Calculated properties

crystal	space group	case	functional	frequency of the lowest Γ-point optical mode (negative values denote imaginary frequencies) [cm-1]
TiS	P-6m2	+2.25% shear strain between [1-100] and [0001]	DFT-PBEsol	336.4